First-principles data

ωB97M-V/SMD//B3LYP-D4 with 12 explicit outer waters predicts that [VO₂(C₄H₄O₆)(H₂O)]⁻(aq) (trigonal bipyramidal, singlet, ligand bound by 1 alcohol O and 1 carboxyl O, protonated at alcohol O and carboxyl O; ligand, in any protonation state: L-tartrate) has a total IAO charge on the outer water molecules of -0.01 e.
ωB97M-V/SMD//B3LYP-D4 with 12 explicit outer waters predicts that the [Ce(C₂H₄O₂)(OH)(H₂O)₇]3+ cation in aqueous media (capped square antiprismatic, singlet, ligand bound by 1 carboxyl O, protonated at carboxyl O; ligand, in any protonation state: acetate) has a total IAO charge on the outer water molecules of 0.73 e.
ωB97M-V/SMD//B3LYP-D4 with 12 explicit outer waters gives aqueous-phase [Co(C₃H₄N₂)(H₂O)₅]2+ (octahedral, quartet, ligand bound by 1 ring N, protonated at ring N; ligand, in any protonation state: pyrazole) a total IAO charge on the outer water molecules of 0.54 e.
ωB97M-V/SMD//B3LYP-D4 with 12 explicit outer waters gives aqueous-phase [Fe(C₂H₃N₃)(OH)(H₂O)₄]2+ (octahedral, sextet, ligand bound by 1 ring N, protonated at ring N; ligand, in any protonation state: 1,2,4-triazole) a total IAO charge on the outer water molecules of 0.61 e.
ωB97M-V/SMD//B3LYP-D4 with 12 explicit outer waters predicts that aqueous [TiCl(H2O)5]³⁺ (octahedral, singlet) has a total IAO charge on the outer water molecules of 1.20 e.
ωB97M-V/SMD//B3LYP-D4 with 12 explicit outer waters gives aqueous-phase [Hg(NH₃)₆]2+ (S = 0 state in an octahedral environment) a total IAO charge on the outer water molecules of 0.16 e.
ωB97M-V/SMD//B3LYP-D4 with 12 explicit outer waters gives aqueous [Pb(CH2N5)(H2O)4]⁺ (roughly square pyramidal, singlet, ligand bound by 1 ring N; ligand, in any protonation state: 5-aminotetrazolate) a total IAO charge on the outer water molecules of 0.12 e.
ωB97M-V/SMD//B3LYP-D4 with 12 explicit outer waters predicts that aqueous-phase [Ga(S₂O₃)(H₂O)₅]+ (octahedral, singlet, ligand bound by 1 S; ligand, in any protonation state: thiosulfate) has a total IAO charge on the outer water molecules of 0.51 e.
ωB97M-V/SMD//B3LYP-D4 with 12 explicit outer waters gives aqueous-phase [Co(C₃H₄N₂)₂(H₂O)₄]2+ (octahedral, quartet, ligand bound by 2 ring N, protonated at ring N ×2; ligand, in any protonation state: imidazole) a total IAO charge on the outer water molecules of 0.41 e.
ωB97M-V/SMD//B3LYP-D4 with 12 explicit outer waters gives aqueous-phase [Fe(C₂H₇O₇P₂)(H₂O)₄]2+ (octahedral, sextet, ligand bound by 2 phosphoryl O, protonated at alcohol O and phosphoryl O ×3; ligand, in any protonation state: 1-hydroxyethane-1,1-diphosphonate) a total IAO charge on the outer water molecules of 0.93 e.
ωB97M-V/SMD//B3LYP-D4 with 12 explicit outer waters gives [Ta(C₃H₂O₄)(OH)₃(H₂O)]⁰(aq) (octahedral, singlet, ligand bound by 2 carboxyl O; ligand, in any protonation state: malonate) a total IAO charge on the outer water molecules of 0.10 e.
ωB97M-V/SMD//B3LYP-D4 with 12 explicit outer waters predicts that aqueous-phase [Hg(NH₂OH)(H₂O)₅]2+ (octahedral, singlet, ligand bound by 1 amine N, protonated at O on N; ligand, in any protonation state: hydroxylamine) has a total IAO charge on the outer water molecules of 0.53 e.